clean Rh(111), surface Rh atom (bonded to 9 Rh, and to C of the adsorbate; level with the adsorbate-free surface's top heavy atom; one of 3 alike) beside reacted ZnMe2 (split into CH3Zn (on Rh) and CH3 (on Rh)), coverage 1.01 × 10¹⁴ cm⁻²
functional: PBEsol ΔSCF on r²SCAN+rVV10 geometries
remark: its lab check passed, but had no case like this; other products may be lower
Fermi-referenced Rh 3d5/2 XPS binding energy calibrated to a single measured peak: 306.95 eV
rhodium 3d5/2 core-electron binding energy shift (ΔCEBE) from the same level in the substrate: -0.27 eV